First-principles data

The reaction O-H* + SiH2(NMe2)2 → O-SiH2(NMe2)* + HNMe2 (first ligand exchange) on hydroxylated α-Al₂O₃(0001), with 15.3 bridging OH per nm² (1.37 nm² cell) was studied in HSE06-D3(BJ)//r²SCAN+rVV10, where its theoretical HOMO–LUMO gap of the thin slab before reaction (including surface states) equals 5.65 eV, its slab HOMO energy vs. vacuum before reaction equals -6.32 eV, its position of the initial slab's lowest empty electronic state relative to E_vac equals -0.67 eV, its theoretical gap between the highest occupied and lowest unoccupied levels of the reacted thin slab (surface states included, any gaseous product removed) equals 5.44 eV, its post-reaction HOMO level of the slab relative to E_vac (any gaseous by-product removed) equals -6.07 eV and its post-reaction slab LUMO (vs. vacuum, any volatile product removed) equals -0.63 eV. The etch step (*GeH)(*Si)2SiH + H(g) → (*GeH)(*Si)SiH2 + *Si• (H• breaking the Si-Si back bond) on (2×1)-reconstructed Si₀.₅Ge₀.₅(100) surface with each dimer atom terminated by one hydrogen atom (at a site with one Si that starts bonded to H at 1.49, Si at 2.35, Si at 2.36 and Ge at 2.46 Å, whose 2.36 Å bond breaks, 1.22 nm² cell) was studied in HSE06-D3(BJ)//r²SCAN+rVV10 (remark: its k-points omit Γ, so the gap may be too wide; one random arrangement of the alloy), where its theoretical HOMO–LUMO gap of the thin slab before the step, including surface states equals 2.07 eV, its slab HOMO energy vs. vacuum before the reaction step equals -5.27 eV, its lowest unoccupied orbital energy of the initial slab on the absolute vacuum scale equals -3.20 eV and its theoretical band gap of the thin slab with adsorbed products, including surface states equals 1.20 eV. Within HSE06-D3(BJ)//r²SCAN+rVV10, the etch step (*Ge)GeH(OH)2 + HF(g) + H2O(g) → *GeH + GeHF(OH)2(g) + H2O(g) (HF breaking the last Ge-Ge back bond, with H2O as the proton's relay) on Ge(111), with one H on each top Ge atom (1.25 nm² cell) (remark: its k-points omit Γ, so the gap may be too wide) is found to have a theoretical HOMO–LUMO gap of the thin slab before the step, including surface states of 1.82 eV, a slab HOMO energy vs. vacuum before the reaction step of -4.92 eV, a lowest unoccupied orbital energy of the initial slab on the absolute vacuum scale of -3.10 eV, a theoretical electronic band gap of the thin slab model at the end of the step, including surface states, with any evolved gas removed of 1.82 eV, an E_HOMO of the reacted slab (E_vac = 0, any gas product removed) of -4.87 eV and an E_LUMO of the reacted slab (E_vac = 0, any gas product removed) of -3.05 eV. Within r²SCAN+rVV10, the reaction O-Ta(NMe2)3(OH)* + H2O → O-Ta(NMe2)2(OH)2* + HNMe2 (co-reactant's ligand exchange; following O-H* + Ta(NMe2)5 → O-Ta(NMe2)4* + HNMe2 and then O-Ta(NMe2)4* + H2O → O-Ta(NMe2)3(OH)* + HNMe2; the grafted Ta is bonded to one O of the surface) on α-cristobalite SiO₂(101) with a single-silanol surface concentration of 4.9 × 10¹⁴ cm⁻² (1.63 nm² cell) is found to have a theoretical HOMO–LUMO gap of the thin slab before reaction (including surface states) of 3.96 eV, a theoretical thin-slab band gap with surface states for the activated complex of 2.97 eV and a theoretical gap between the highest occupied and lowest unoccupied levels of the reacted thin slab (surface states included, any gaseous product removed) of 3.50 eV.